Calculated properties

Rb3MoO3F3 [R3] / optB88-vdW / volume 18.9 Å³/atom
GaB2Sb3 [P3m1] / DFT (r2SCAN) / volume 21.4 Å³/atom
AlBN2 [P-4m2] / TM / volume 8.0 Å³/atom
KCaBr3 [R-3] / PET-OMat-S (machine-learned potential) / volume 37.6 Å³/atom
VTi3C2Ge2 [P3m1] / r2SCAN+rVV10 / volume 12.8 Å³/atom
Zr3AuGa5 [P-62m] / DFT (r2SCAN) / volume 17.9 Å³/atom
Ta2VSi2 [P4/mbm] / r2SCAN+SOC / volume 14.8 Å³/atom
HfZr5N6 [P4/mmm] / OFR2 / volume 11.8 Å³/atom